Calculated properties

r²SCAN (on a learned potential's structure, coarse mesh) run on Σ27(552) Mo GB with S_i in cavity 1 finished: segregation energy per defect = -2.74 eV, boundary energy = 1.11 J/m²
r²SCAN (on a learned potential's structure, mesh ang: 45) run on Σ27(115) grain boundary in Cu with substitutional S at the loose site (2-fold supercell) finished: segregation energy per defect = -0.65 eV, boundary energy = 0.49 J/m²